Calculated properties

CdIn2, (001) film, about 8 Å thick ({111} on the underlying cubic axes), with Sn for the outermost In; DFT (PBEsol); work function: 4.1 eV
trigonal ordered GaTe0.5Se0.5 [P3m1, trigonal], sheet, thickness of 2 layers; PBE+D3 (remark: doubtful); electron affinity: 4.5 eV
orthorhombic Hf1 N3 Ti2(010) slab [Immm, orthorhombic], 6.5 Å thin film; DFT (PBE); mean distance to the nearest neighbour: 2.111 Å; distance between the film's outermost nuclei: 4.519 Å; shortest distance between two atoms: 2.026 Å
monoclinic O7 Sc2 Si1 Ti1 [Cm, monoclinic]; r2SCAN meta-GGA; formation energy: -3.5 eV per atom
Al6NP2As3 [Cm]; PET-MAD-S 1.6 (machine-learned potential); shear modulus (Hill average): 48.08 GPa; Young's modulus (Hill average): 120.8 GPa; highest zone-centre vibration of the computed cell: 582.1 cm⁻¹; Poisson's ratio (Hill average): 0.256; Vickers hardness (empirical estimate): 7.261 GPa; longitudinal speed of sound in a polycrystal: 6.704 km/s
rhombohedral Li2 O6 Sb1 Ta1(11-20) slab [R-3, rhombohedral], 5.2 Å thin film; DFT (PBEsol); calculated smallest direct gap: 2.609 eV
Cu, (110) film, about 10 Å thick; DFT-LDA (remark: doubtful); density of states within about 0.2 eV of the Fermi level: 0.311 states/eV per atom
MgPbO3 [R3c], (11-20) surface, 8.1 Å film; DFT-LDA; ionization energy: 7.1 eV
CrAu4 [I4/m], (110) surface, 9.3 Å film; RPBE; work function: 4.5 eV
monoclinic Ge2 Si4 W3 [C2/m, monoclinic]; SCAN; density of states within about 0.2 eV of the Fermi level: 0.079 states/eV per atom
Ge3Si3N8 [C2]; DFT-LDA (remark: doubtful: it includes the strain energy of another functional's geometry); formation energy: -0.9 eV per atom
monoclinic Ni3 Sb2 Sn2 [C2/m, monoclinic]; PET-OMat-S (machine-learned potential); volume: 18 Å³ per atom
Co2PtNi [Pmmm], neutral C interstitial, 32-atom cell; r2SCAN meta-GGA (remark: doubtful); net spin moment of the cell: 38.63 μB
tetragonal ordered Al0.25In0.5Ga0.25As [P-42m, tetragonal]; DFT-LDA; formation energy: -0.3 eV per atom
monoclinic ordered Hf0.75Zr0.25NCl [Cm, monoclinic], sheet, thickness of 2 layers; PBE+D3(BJ); mean distance to the nearest neighbour: 2.318 Å; height between the outermost atoms: 15.43 Å; mean spacing of the layers: 9.201 Å
rhombohedral ordered AlAs0.5Sb0.5(11-20) slab [R3m, rhombohedral], 8.4 Å thin film; WC; calculated band gap: 0.9 eV
SnGe4C [P3m1], neutral C vacancy, 24-atom cell; DFT (PBE); mean outward shift of the defect site's first shell of neighbours: -1.185 Å; largest shift of a host atom: 1.185 Å
monoclinic Hf1 O4 Sn1(100) slab [P2_1/m, monoclinic], 11.3 Å thin film; DFT (PBE); electron affinity: 4.9 eV
cubic Be4 Ni1 Si1 [F-43m, cubic], neutral missing Ni atom, 24-atom supercell, elemental reference states; r2SCAN meta-GGA (remark: doubtful: it includes the strain energy of another functional's geometry); formation energy: 2.3 eV
GaAlNP [P3m1]; DFT-LDA (remark: doubtful: it includes the strain energy of another functional's geometry); formation energy: -0.6 eV per atom
monoclinic Nb1 Si4 W1(100) slab [C2/m, monoclinic], 4.0 Å thin film; r2SCAN meta-GGA (remark: doubtful: it includes the strain energy of another functional's geometry); surface energy: 2.2 J/m²
PdTeSe [P3m1], (11-20) surface, 9.8 Å film; DFT (PBE); surface energy: 0.5 J/m²
In4AlGaSe3S3 [Cm]; r2SCAN+D3(BJ) (remark: doubtful: it includes the strain energy of another functional's geometry); formation energy: -0.7 eV per atom
HfO2 [Pca21], (100) surface, 10.4 Å film; SCAN; ionization energy: 7.4 eV